With PET-OMat-S (machine-learned potential), we obtain for orthorhombic InVO$_4$ (indium vanadate) in Cmcm, #63 (shear strain of +1.5% between the [010] and [001] directions) an energy relative to the unstrained cell of 0.457 meV/atom and a shear stress of 0.661 GPa.